* FePO4 (space group Cmcm): r2SCAN+rVV10 net moment 0.0 μB per atom
* K2MnCl6 (space group Fm-3m): r2SCAN linear response Curie-Weiss temperature by linear response -28 K [experiment: Curie-Weiss temperature -30 K (K2PtCl6 type, powder, fit 63 to 295 K, magnetic susceptibility)]
* TiWOs₂B₂ (space group P6̄2m), without spin polarization: r2SCAN density 15.00 g/cm³, cohesive energy 7.45 eV/atom, states at Fermi level 0.31 per eV per atom
* LaIr₃B (space group Pm3̄m): PBE volume 16 Å³ per atom